Crystal; Space group; System; Theory; Remark; Result
orthorhombic NiRuGe₂; Pmn2₁; -; SevenNet-l3i5 (machine-learned potential); without LO-TO splitting; highest optical phonon frequency at Γ 265 cm-1
tetragonal Zn₂SSe; P-4m2; -; PBE0; -; theoretical VBM–CBM gap 3.31 eV
orthorhombic Al₄YN₅; Immm; -; PET-MAD-S 1.6 (machine-learned potential); -; highest Γ-point phonon frequency of the simulation cell 820.3 cm-1
KNaNiF6; F-43m; -; MS2; doubtful: the cell and its end members may not have kept one structure; ΔE_mix vs. Fm-3m K₂NiF₆ and Fm-3m Na₂NiF₆ 12.56 meV atom⁻¹
CdI2-type MgCl₂; -; nanosheet, 3 layers; DFT (LDA); -; VBM depth below vacuum 8.22 eV
rhombohedral Ga₄CdAs₄Se; R3m; (11-20) slab, 6.2 Å film; DFT-PBE; -; "average nearest-neighbor distance 2.482 angstrom; film thickness measured between the outermost atomic centers 4.693 angstrom; separation of the closest pair of atoms 2.399 angstrom"
orthorhombic AlGaN₂; Pmn2₁; (100) slab, 9.4 Å film; DFT-PBEsol; -; E_vac − E_CBM 3.50 eV
MnP-type NiSi; -; (001) slab, 11.2 Å film; PW91; doubtful: it includes the strain energy of another functional's geometry; surface energy γ 1.79 J/m²